Calculated properties

polar orthorhombic (Pca21) HfO2 with Sc on 6.25% of the cation sites and compensating vacancies on 1.56% of the O sites, (111) film at +1% biaxial strain, one quasi-random Hf30Sc2O63 cell, uniform polarization reversal with oxygen crossing the cation planes, through Pbcm / r2SCAN (remark: not checked against measurements) / energy barrier for polarization reversal 182.6 meV per formula unit / energy difference between the reversed and initial states at fixed dopant positions -1.0 meV per formula unit / half the switched polarization along c 69.8 μC/cm²
wurtzite ZnO doped with 4.17% Mn on the cation sites, zero external stress, single Zn$_{46}$Mn$_2$O$_{48}$ SQS cell, lowest-lying free (unconstrained) switching path found, 48-f.u. cell / r2SCAN+rVV10 (remark: not checked against measurements) / energy barrier for polarization reversal 65.3 meV per formula unit
Hf$_{0.5}$Zr$_{0.5}$O$_2$ (polar orthorhombic Pca2₁) doped with Ca on 6.25% of the cation sublattice and charge-balanced by vacancies on 3.12% of O sites, (111) thin film, in-plane biaxial strain -2%, one Hf$_{15}$Zr$_{15}$Ca$_2$O$_{62}$ quasirandom supercell, homogeneous ferroelectric switching along the Pbcm path in which O²⁻ penetrates the cation planes / r2SCAN (remark: not checked against measurements) / energy barrier for polarization reversal 137.5 meV per formula unit / energy difference between the reversed and initial states at fixed dopant positions 2.9 meV per formula unit / half the switched polarization along c 64.5 μC/cm²
N-doped Pca2₁ HfO$_2$ with N substituting on 3.12% of the anion sublattice and compensating O vacancies on 1.56% of O sites, (111) thin film, ε$_{biaxial}$ = -2%, Hf$_{32}$O$_{61}$N$_2$ supercell, coherent switching via Pbcm with oxygen passing through the cation layers / HSE06 on r2SCAN+rVV10 geometries (remark: not checked against measurements) / energy barrier for polarization reversal 193.4 meV per formula unit